[r²SCAN+SOC] intermetallic YPt₂In in P2₁/m, (010) slab, slab thickness = 4.4 Å: E_vac − E_F = 3.81 eV
[DFT-r2SCAN] intermetallic RhNi₂Al₃ in P4/mmm, (110) slab, slab thickness = 12.3 Å: E_vac − E_F = 4.88 eV
[DFT-PBEsol] MnP-type TeZr, (110) slab, slab thickness = 6.7 Å (remark: doubtful: the cells may differ in a second way, such as a distortion that only some of them made, so their differences needn't come from the stated change): E_vac − E_F = 3.78 eV
[DFT-HSE06] TaCrAlC (tantalum chromium aluminum carbide) in P6₃mc, (101̄0) slab, slab thickness = 5.1 Å: E_vac − E_F = 4.46 eV
[r²SCAN+rVV10] Si2C in I-4m2, (100) surface, 8.1 Å film (remark: doubtful): E_vac − E_F = 4.70 eV
[DFT-r2SCAN] CoPtSe₄ (cobalt platinum selenide), Ga substituting for Co (Ga_Co) in a sheet, 1/6 substitution: E_vac − E_F = 5.85 eV
[DFT-PBEsol] Ti6Ga2O in Fm-3m, (111) surface, 9.3 Å film: E_vac − E_F = 4.39 eV
[DFT-HSE06] FePd2Zn in P4/mmm, (110) surface, 5.9 Å film: E_vac − E_F = 4.45 eV
[DFT-r2SCAN] intermetallic SrMgPd₂Ga in I4̄m2, (100) slab, slab thickness = 4.2 Å: E_vac − E_F = 3.14 eV
[DFT-PBEsol] intermetallic TiIn₃ in I4/mmm, (100) slab, slab thickness = 8.3 Å: E_vac − E_F = 4.29 eV
[DFT-HSE06] intermetallic Ti₂InGa in P4/mmm, (110) slab, slab thickness = 8.1 Å: E_vac − E_F = 4.16 eV
[HISS] La2AsSe in P4/mmm, (110) surface, 6.1 Å film: E_vac − E_F = 2.63 eV
[DFT (LDA)] Ni₆In₂SnSb (nickel indium tin antimonide) in P6̄m2, (112̄0) slab, slab thickness = 4.1 Å: E_vac − E_F = 4.62 eV
[DFT-HSE06] Zr6C2N, (101) film, about 10 Å thick ({301} on the underlying tetragonal axes), with B for the outermost C: E_vac − E_F = 3.35 eV
[r²SCAN+SOC] intermetallic HfPd₅In₄ in P4/mmm, (110) slab, slab thickness = 9.4 Å: E_vac − E_F = 4.41 eV
[DFT-r2SCAN] Ti6Sn2O in Fm-3m, (111) surface, 4.8 Å film: E_vac − E_F = 4.43 eV